First-principles data

Task: estimate the binary-encounter-Bethe (BEB) theory on Hartree-Fock orbitals with an ωB97M-V threshold result for gaseous CBrI (name: bromoiodomethylene) (remark: not checked against measurements).
Answer: peak total electron-impact ionization cross section 10.8 Å² and electron energy at the peak of the ionization cross section 60 eV

Task: estimate the binary-encounter-Bethe (BEB) theory on Hartree-Fock orbitals with an ωB97M-V threshold result for gaseous As(tBu)Cl2 (name: (tert-butyl)dichloroarsine) (remark: not checked against measurements).
Answer: peak total electron-impact ionization cross section 19.8 Å² and electron energy at the peak of the ionization cross section 72 eV

Q: What does binary-encounter-Bethe (BEB) theory on Hartree-Fock orbitals with an ωB97M-V threshold give for gaseous GeCl2(NEt2) (name: dichloro(diethylamido)germanium) (remark: not checked against measurements; its ionization threshold is unsure)?
A: The peak total electron-impact ionization cross section is 21.4 Å² and the electron energy at the peak of the ionization cross section is 73 eV.

Q: What does binary-encounter-Bethe (BEB) theory on Hartree-Fock orbitals with an ωB97M-V threshold give for gaseous MnI(CO)5 (name: pentacarbonyliodomanganese) (remark: not checked against measurements; its ionization threshold is unsure; Hartree-Fock's electronic state may differ from DFT's)?
A: The peak total electron-impact ionization cross section is 20.2 Å² and the electron energy at the peak of the ionization cross section is 86 eV.